First-principles data

Q: What does HSE06@PBE give for InAl2P2As in I-4m2?
A: The computed energy gap is 2.2 eV.